Calculated properties

PBEsol predicts that In substituting for Sn (next to 2 Ge and 2 Si) in SnGe4Si (space group P1) (1 in 4) has a substitution energy of 0.46 eV.